RPBE predicts that monoclinic HfSb6Sr [Cm] (external pressure of 6 GPa) has a volume of 27 Å³ per atom.